DFT results

[PBEsol] SiO₂ (P6₃22), +2.4% equibiaxial strain in (0001) (remark: doubtful): hole effective mass (harmonic mean over directions) = 1.643 m_0